Calculated properties

[PBEsol ΔSCF on r2SCAN+rVV10 geometries] Ir(111)-(2×2)-O (θ = 1/4, fcc sites), In atom (bonded to 3 Cl, and to 3 Ir of the surface) of intact adsorbed InCl3, θ = 0.98 nm⁻² (remark: not checked against measurements; partly dissociated, with a bond stretched by over 18%): XPS chemical shift of In 3d5/2 vs. In bonded to 3 Cl in InCl₃(g) (adsorbate-free surface work function added) = -3.34 eV